Computed values

| formula | case | method | remark | energy relative to the wurtzite phase [meV per formula unit] |
|---|---|---|---|---|
| zinc blende GaN | unstrained | r2SCAN+rVV10 | not checked against measurements | 13.7 |
| zb-AlN:Mg,Ti with Mg on 12.5% and Ti on 12.5% of cation sites | zero external stress, random alloy modelled by one Al36Mg6Ti6N48 SQS | HSE06 on r2SCAN+rVV10 geometries | not checked against measurements | 39.9 |
| zb-GaN:Ca,Hf with Ca on 8.33% and Hf on 8.33% of cation sites | zero external stress, random alloy modelled by one Ga40Ca4Hf4N48 SQS | r2SCAN+rVV10 | not checked against measurements | 30.4 |
| zb-GaN:Zn,Hf with Zn on 25% and Hf on 25% of cation sites | zero external stress, random alloy modelled by one Ga24Zn12Hf12N48 SQS | r2SCAN+rVV10 | not checked against measurements | 30.0 |
| layered hexagonal (held flat) AlN with La on 8.33% of the cation sites, with the dopants confined to every second basal plane | stress-free, Al44La4N48 cell | DFT-LDA | not checked against measurements | 276.4 |
| layered hexagonal (held flat) Al0.75Sc0.25N with Y on 2.08% of the cation sites | stress-free, one quasi-random Al35Sc12YN48 cell | r2SCAN+rVV10 | not checked against measurements | 117.9 |
| Al0.83Sc0.17N in the NaCl (B1) structure containing 8.33% gallium on the metal sites | zero external stress, random alloy modelled by one Al36Sc8Ga4N48 SQS | r2SCAN+rVV10 | this method missed its lab check | 255.7 |
| zb-AlN:Ca,V with Ca on 8.33% and V on 4.17% of cation sites | zero external stress, random alloy modelled by one Al42Ca4V2N48 SQS | r²SCAN | not checked against measurements | 104.6 |
| AlN in the NaCl (B1) structure containing 25% indium on the metal sites | zero external stress, random alloy modelled by one Al36In12N48 SQS | DFT-LDA | the same calculation in r2SCAN+rVV10 missed its lab check | 394.8 |
| AlN in the flat-layer P6_3/mmc-type hexagonal structure (planarity imposed), 20.8% of cation sites occupied by Sc | zero external stress, random alloy modelled by one Al38Sc10N48 SQS | r2SCAN+rVV10 | not checked against measurements | 134.3 |
| Ga0.75Sc0.25N in the NaCl (B1) structure containing 4.17% lanthanum on the metal sites | zero external stress, random alloy modelled by one Ga34Sc12La2N48 SQS | HSE06 on r2SCAN+rVV10 geometries | the same calculation in r2SCAN+rVV10 missed its lab check | 536.8 |
| Al0.67Sc0.33N in the flat-layer P6_3/mmc-type hexagonal structure (planarity imposed), 16.7% of cation sites occupied by La | zero external stress, random alloy modelled by one Al24Sc16La8N48 SQS | HSE06 on r2SCAN+rVV10 geometries | not checked against measurements | 147.0 |
| zb-GaN:Ca,Si with Ca on 4.17% and Si on 4.17% of cation sites | zero external stress, random alloy modelled by one Ga44Ca2Si2N48 SQS | HSE06 on r2SCAN+rVV10 geometries | not checked against measurements | 33.5 |
| AlN in the NaCl (B1) structure containing 8.33% magnesium and 8.33% zirconium on the metal sites | zero external stress, random alloy modelled by one Al40Mg4Zr4N48 SQS | r2SCAN+rVV10 | this method missed its lab check | 224.8 |
| rock salt GaN with Y on 16.7% of the cation sites | stress-free, one quasi-random Ga40Y8N48 cell | r2SCAN+rVV10 | this method missed its lab check | 622.7 |
| zinc blende Al0.67Sc0.33N with Ga on 50% of the cation sites | stress-free, one quasi-random Ga24Sc16Al8N48 cell | GGA-PBEsol | not checked against measurements | 63.1 |
| AlN in the NaCl (B1) structure containing 4.17% chromium on the metal sites | zero external stress, random alloy modelled by one Al46Cr2N48 SQS | DFT-LDA | the same calculation in r2SCAN+rVV10 missed its lab check | 116.0 |
| planar-constrained hexagonal h-AlN with 25% of the cations replaced by Zn and 25% by Zr | zero external stress, random alloy modelled by one Al24Zn12Zr12N48 SQS | GGA-PBEsol | not checked against measurements | 94.1 |
| zb-AlN:Zn,Si with Zn on 4.17% and Si on 4.17% of cation sites | zero external stress, random alloy modelled by one Al44Zn2Si2N48 SQS | r2SCAN+rVV10 | not checked against measurements | 49.9 |
| rock salt Al0.83Sc0.17N with Gd on 16.7% of the cation sites | stress-free, one quasi-random Al32Sc8Gd8N48 cell | HSE06 on r2SCAN+rVV10 geometries | the same calculation in r2SCAN+rVV10 missed its lab check | 266.9 |
| rock salt Al0.75Sc0.25N with Zn on 18.8% of the cation sites and compensating vacancies on 6.25% of the N sites | stress-free, one quasi-random Al27Sc12Zn9N45 cell | GGA-PBEsol | the same calculation in r2SCAN+rVV10 missed its lab check | 33.5 |
| Al0.67Sc0.33N in the flat-layer P6_3/mmc-type hexagonal structure (planarity imposed), 8.33% of cation sites occupied by La | zero external stress, random alloy modelled by one Al28Sc16La4N48 SQS | HSE06 on r2SCAN+rVV10 geometries | not checked against measurements | 146.5 |
| planar-constrained hexagonal h-AlN with 25% of the cations replaced by Zn and 25% by Hf | zero external stress, random alloy modelled by one Al24Zn12Hf12N48 SQS | r²SCAN | not checked against measurements | 124.7 |
| ZnO in the flat-layer P6_3/mmc-type hexagonal structure (planarity imposed), 33.3% of cation sites occupied by Mg | zero external stress, random alloy modelled by one Zn32Mg16O48 SQS | HSE06 on r2SCAN+rVV10 geometries | not checked against measurements | 67.4 |
| GaN in the NaCl (B1) structure containing 25% zinc and 25% titanium on the metal sites | zero external stress, random alloy modelled by one Ga24Zn12Ti12N48 SQS | DFT-LDA | the same calculation in r2SCAN+rVV10 missed its lab check | 426.5 |
| zinc blende AlN with B on 16.7% of the cation sites | stress-free, one quasi-random Al40B8N48 cell | r²SCAN | not checked against measurements | 52.0 |
| rock salt GaN with Zn on 25% of the cation sites and Si on 25% of the cation sites | stress-free, one quasi-random Ga24Zn12Si12N48 cell | r2SCAN+rVV10 | this method missed its lab check | 802.3 |
| layered hexagonal (held flat) AlN with Ca on 16.7% of the cation sites and Hf on 16.7% of the cation sites | stress-free, one quasi-random Al32Ca8Hf8N48 cell | r2SCAN+rVV10 | not checked against measurements | 157.9 |
| rock salt Al0.75Sc0.25N with Ga on 8.33% of the cation sites | stress-free, one quasi-random Al32Sc12Ga4N48 cell | r²SCAN | the same calculation in r2SCAN+rVV10 missed its lab check | 247.5 |
| Al0.75Sc0.25N in the NaCl (B1) structure containing 2.08% calcium and 2.08% zirconium on the metal sites | zero external stress, random alloy modelled by one Al34Sc12ZrCaN48 SQS | HSE06 on r2SCAN+rVV10 geometries | the same calculation in r2SCAN+rVV10 missed its lab check | 170.8 |
| GaN in the flat-layer P6_3/mmc-type hexagonal structure (planarity imposed), 4.17% of cation sites occupied by Lu | zero external stress, random alloy modelled by one Ga46Lu2N48 SQS | r²SCAN | not checked against measurements | 460.6 |
| Al0.83Sc0.17N in the NaCl (B1) structure containing 4.17% lutetium on the metal sites | zero external stress, random alloy modelled by one Al38Sc8Lu2N48 SQS | r2SCAN+rVV10 | this method missed its lab check | 224.1 |